According to PET-MAD-S 1.6 (machine-learned potential), TlNaBa2I6 (space group P4/mmm, no. 123) has an energy of formation of -1.55 eV/atom.